DFT results

compound, symmetry, method, remark, mixing energy relative to BaSrSnS4 and BaSrHfS4 in the P21/m structure [meV/atom]
Ba2Sr2HfSnS8, Pm, hybrid DFT (HSE06), doubtful: the cell and its end members may not have kept one structure, 0.451